Ge(100) slab with N surface coverage of 3.1 atoms per square nanometre, built from the bare p(2×2) surface with buckled dimers, reaction N(g) → N(surface), surface area of 1.28 nm² per cell / rev-vdW-DF2//r2SCAN+rVV10 (remark: r2SCAN+rVV10 missed its lab check on metals; a rebuilt layer, which a real surface needn't reach) / mean energy of reaction for building up this coverage from zero: -5.01 eV
Al4Ca [I4/mmm], random distribution of aluminum vacancies, c = 6.0/100 per lattice site, or 8% relative to Al sites only / LDA on PBEsol geometries (remark: the lattice partly rebuilt itself on relaxing; a cell changed shape, which a film might not allow) / N(EF): 0.33 states/(eV atom)
Ru(0001) with a quarter monolayer of atomic oxygen adsorbed at hcp hollows in a (2×2) arrangement, C atom (bonded to 3 H and C) of intact adsorbed BuOH, adsorption density 0.99 nm⁻² / r2SCAN on r2SCAN+rVV10 geometries (remark: the hole is probably overscreened in this small cell) / Bader charge on C in the core-hole state, including the charge of the hole: -1.10 e / core-hole-induced increase in the adsorbate's Bader electron count (overestimates CT): 0.23
W(110) (clean surface), reaction HfCl4 → HfCl3* + Cl* at a full inhibitor layer of diethyl disulfide (bound by Et2S2 → 2 C2H5S*; 2.7 per nm²), less one molecule per cell,, A = 1.48 nm² per cell / optB88-vdW//r2SCAN+rVV10 (remark: not checked against measurements; the inhibitors move aside, over an unknown barrier; the top may be a constrained point on the way into the layer) / saddle-point energy relative to the isolated reactants: -0.71 eV / change in transition-state energy on inhibition, inhibited minus uninhibited, most favourable site on each surface: 1.73 eV
single Zn adatom on a defect-free, free-standing h-BN monolayer / rev-vdW-DF2 on r2SCAN+rVV10 geometries (remark: not checked against measurements) / through-plane migration barrier across the sheet from the landing site: 7.97 eV
t-Hf0.5Zr0.5O2 (space group P42/nmc) co-doped with 6.25% Al and 3.12% Si on cation sites plus 1.56% compensating V_O per O site, zero external stress, random alloy modelled by one Zr15Hf14Al2SiO63 SQS / r²SCAN (remark: the same calculation in r2SCAN+rVV10 missed its lab check; the tetragonal cell is distorted, and is tetragonal only on average) / tr(ε^S)/3 (static, relative): 31.4 / smallest principal component of the clamped static dielectric tensor: 19.8 / intermediate principal static κ at fixed strain: 34.5 / largest principal static relative permittivity ε^S: 39.7
gaseous CuCp(CO), name: carbonyl(cyclopentadienyl)copper / binary-encounter-Bethe (BEB) theory on Hartree-Fock orbitals with an ωB97M-V threshold (remark: not checked against measurements; Hartree-Fock's electronic state may differ from DFT's) / total electron-impact ionization cross section at 10 eV: 0.775 Å² / total electron-impact ionization cross section at 12 eV: 1.52 Å² / total electron-impact ionization cross section at 15 eV: 2.65 Å² / total electron-impact ionization cross section at 20 eV: 5.14 Å² / total electron-impact ionization cross section at 30 eV: 9.53 Å² / total electron-impact ionization cross section at 50 eV: 13.8 Å²
180° (010) wall between ferroelectric domains of Pca21 orthorhombic Hf0.875Ti0.125O2, inverted tetragonal order, polar layers lined up across the wall, wall region of Pbca type, single disorder realization, 168 sites / LDA on r2SCAN+rVV10 geometries (remark: not checked against measurements) / DW energy: -28 mJ/m² / mean barrier for the wall to move one step, held flat (with oxygen crossing the cation plane): 226 mJ/m²
the gas-phase dissociative ionization e⁻ + MoCl4(NCMe)2 → MoCl3(NCMe)2⁺ + Cl + 2 e⁻, NCMe: acetonitrile / B2GP-PLYP-D3(BJ)//ωB97X-D3(BJ) (remark: not checked against measurements) / thermochemical threshold at 0 K: 8.88 eV
bond-breaking step NH3* → NH2* + hydrogen adatom on molybdenum (110) with a preadsorbed (CH3)3CN density of 2.9 nm⁻², in-plane cell area 1.75 nm² / r2SCAN+rVV10//rev-vdW-DF2 (remark: the same calculation in rev-vdW-DF2 missed its lab check on clean surfaces' barriers) / intrinsic activation energy of the surface step, from the adsorbed reactant: 0.70 eV / reverse Ea relative to isolated adsorbed products: 1.76 eV
diamond cubic Si [Fd-3m], N on Si's site next to Sn on Si's site, charge -1 / r²SCAN (remark: such values missed their lab check; one k-point can split like atoms by about 0.3 eV; the frozen core may make Si's shifts 10 to 20% too large) / Si 2p binding energy shift relative to defect-free bulk in the initial-state approximation (single atom 2.3 Å from the defect centre): 0.59 eV / initial-state chemical shift of the Si 2p binding energy with respect to the defect-free host, averaged over 2 atoms located 2.4 Å from the center of the defect: 0.59 eV / Si 2p binding energy shift relative to defect-free bulk in the initial-state approximation (single atom 3.4 Å from the defect centre): -0.53 eV / initial-state chemical shift of the Si 2p binding energy with respect to the defect-free host, averaged over 2 atoms located 3.5 Å from the center of the defect: -0.57 eV / initial-state chemical shift of the Si 2p binding energy with respect to the defect-free host, averaged over 5 atoms located 3.7 Å from the center of the defect: -0.09 eV / initial-state chemical shift of the Si 2p binding energy with respect to the defect-free host, averaged over 3 atoms located 4.4 Å from the center of the defect: -0.36 eV
a-In–Ga–Zn–O with cation ratio In:Ga:Zn = 2:1:2, Zn atom (bonded to 4 O; 2.91 Å from the defect) at interstitial H (charge -1; as a hydroxyl; nearest metals Ga at 2.4 Å, Zn at 2.4 Å, Zn at 2.6 Å, Zn at 2.7 Å and Zn at 2.9 Å) / r²SCAN (remark: not checked against measurements; a learned potential made the glass; metals trap two of the electrons, and in HSE06 such forms are almost never as stable as charge +1; includes a lasting rearrangement of the glass; without the cell's charged background, about 0.2 eV higher per unit of positive charge; with the core hole its sign may differ) / initial-state zinc 1s core-electron binding energy minus its mean value in the film without defects: -0.10 eV / initial-state contribution to the Zn 1s binding energy shift, referenced to the same atom with no defect present: 0.07 eV
reaction AlH(Cp)* → Al(Cp)* + H* on Al/Ir-terminated IrAl(110) / harmonic transition-state theory on optB88-vdW//rev-vdW-DF2 (remark: the same calculation in rev-vdW-DF2 missed its lab check on barriers; DFT didn't follow the whole path) / log₁₀ of the forward rate constant kf (s⁻¹) at 200 °C: 6.3 / log₁₀ of the forward rate constant kf (s⁻¹) at 300 °C: 7.5 / log₁₀ of the forward rate constant kf (s⁻¹) at 400 °C: 8.3 / log10 of the site-normalized backward rate constant in s⁻¹ at unit coverages, 300 °C: 0.6
4-atom titanium nucleus on the clean TiC(100) surface / r2SCAN+rVV10 (remark: this method missed its lab check; reactions weren't searched for, so a lower one may exist) / energy of the surface-bond-breaking configuration relative to the lowest-energy intact configuration: -0.40 eV
GaAl7N8 [Cm], substitutional Ta impurity at the Al site, ordered-alloy cell, site 4b, N coordination number 4, mean interatomic distance to these N atoms 1.89 Å / HSE / ZPL for capture of a valence-band hole (initial charge state +1): 3.29 eV / Franck–Condon relaxation energy on hole trapping by the +1 charge state: 0.80 eV / average vibrational quantum for hole capture by a center of charge +1: 85 meV / Huang–Rhys factor (lower bound) for hole capture in the +1 charge state: 9.3 / classical energy barrier for hole capture by multiphonon emission at charge +1: 1.94 eV / emission maximum assuming radiative hole capture by a center of charge +1: 2.49 eV
surface reaction cyclo[CH2CH2CH2CH2CH2CH2CH2CH2](ads) → cyclo[CH2CH2CH2CH2CH2CH2CH2CH](ads) + H(ads) on Ir(111) / rev-vdW-DF2 (remark: this method missed its lab check) / intrinsic activation energy of the surface step, from the adsorbed reactant: 0.62 eV / transition-state level on the energy profile, with the gas-phase reactant as zero: -0.20 eV